Computed values

Task: estimate the r²SCAN+rVV10 result for V adatom on free-standing 1H-MoTe2 monolayer with a Mo monovacancy (where it lands).
Answer: net Bader charge of V 0.95 e, Hirshfeld spin population of V, N↑ − N↓ 2.95 μB, net spin magnetization 5 μB and minimum V–Te distance 2.60 angstrom

Q: What does DFT-r2SCAN give for an added V atom in a-Si3N4 (charge +2, mean over cells' lowest sites) (remark: a learned potential made the glass; the guest binds to a flaw of the glass in some cells)?
A: The net Bader charge of V is 1.45 e and the net spin magnetization is 2.5 μB.

Q: What does DFT-r2SCAN give for vacancy-assisted vanadium migration in trigonal tantalum heminitride (P-31m) (on Ta's site, paired with a vacancy of Ta)?
A: The Bader charge on V in the most stable configuration is 0.91 e, the magnetic moment of the vanadium atom in the minimum-energy configuration is 0 μB, the ground-state relaxation volume is -7.8 Å3 and the shortest V–N interatomic distance in the most stable configuration is 2.07 angstrom.